Simulation summary

1. Ba2RuInO6 (space group Fm-3m), +1% biaxial strain in the (111) plane: B1WC (remark: not the ground state) maximum local spin moment 2.028 Bohr magnetons
2. CoGa2Se4 (space group I-42m), -1.5% biaxial strain in the (001) plane: HISS maximum local spin moment 2.637 Bohr magnetons, strain energy per atom 3.267 meV per atom, mean in-plane stress (negative in compression) -1.488 GPa
3. AuFeI4 (space group I-4): HSE06 (remark: not the ground state) maximum local spin moment 3.827 Bohr magnetons
4. Cs2KMoBrF5 (space group I4mm), +3% biaxial strain in the (001) plane: r²SCAN+D3(BJ)-ATM maximum local spin moment 1.948 Bohr magnetons, strain energy per atom 6.761 meV per atom, mean in-plane stress (negative in compression) 1.440 GPa